Computed values

Within DFT (r2SCAN), Ru on Si sites at the (211) twin boundary in C11b MoSi2 (site of lowest segregation energy, one solute atom per 0.85 nm²) (remark: may not be fully relaxed) is found to have a shortest Ru–Si interatomic distance involving the solute of 2.29 Å, a shortest Ru–Mo interatomic distance involving the solute of 2.62 Å, a Ru solute charge from Bader analysis of -1.49 e, a local magnetic moment of the Ru solute from Hirshfeld analysis of 0.00 Bohr magnetons and a Voronoi volume VV of solute Ru of 13.7 Å3.